DFT results

r2SCAN+rVV10 predicts that In6GaBi4 [P-6m2] has a D(EF) with spin-orbit interaction of 0.39 per eV per atom.
r2SCAN meta-GGA predicts that Zr6AuIn [Pm-3] has a D(EF) with spin-orbit interaction of 0.89 per eV per atom.
r2SCAN+rVV10 predicts that CeTe2 [P4/nmm] has a D(EF) with spin-orbit interaction of 0.24 per eV per atom.
r2SCAN meta-GGA gives Zr2MnPt [P4/mmm] a D(EF) with spin-orbit interaction of 0.71 per eV per atom and a cohesive energy including spin-orbit coupling of 5.44 eV atom⁻¹.
r2SCAN meta-GGA gives Hf2FeCoPt2Al2 [P-4m2] a D(EF) with spin-orbit interaction of 0.30 per eV per atom and a cohesive energy including spin-orbit coupling of 5.64 eV atom⁻¹.
r2SCAN meta-GGA gives Mg12In3Sn [P4/mmm] a D(EF) with spin-orbit interaction of 0.38 per eV per atom.
r2SCAN+rVV10 predicts that Y4SnBi2 [I-42d] has a D(EF) with spin-orbit interaction of 0.41 per eV per atom.
r2SCAN meta-GGA gives Ba2Au3 [R-3m] a D(EF) with spin-orbit interaction of 0.55 per eV per atom.
r2SCAN+U predicts that Ba3Bi2MnO9 [P-3m1] has a D(EF) with spin-orbit interaction of 0.07 per eV per atom.
r2SCAN meta-GGA gives ZrIrZn [Cmcm] a D(EF) with spin-orbit interaction of 0.37 per eV per atom and a cohesive energy including spin-orbit coupling of 5.29 eV atom⁻¹.
r2SCAN meta-GGA gives Ba2Au5In3 [P-4m2] a D(EF) with spin-orbit interaction of 0.34 per eV per atom.
r2SCAN meta-GGA predicts that Sr6Zn2Sn [Immm] has a D(EF) with spin-orbit interaction of 0.57 per eV per atom.
r2SCAN+rVV10 gives TaSe3 [P2_1/m] a D(EF) with spin-orbit interaction of 0.24 per eV per atom.
r2SCAN meta-GGA gives breithauptite (NiSb) [P6_3/mmc] a D(EF) with spin-orbit interaction of 0.43 per eV per atom.
r2SCAN+rVV10 gives La4Ag3Sb8 [I-42m] a D(EF) with spin-orbit interaction of 0.35 per eV per atom.
r2SCAN meta-GGA predicts that La2Ni4AuAs3 [P-4m2] has a D(EF) with spin-orbit interaction of 0.48 per eV per atom.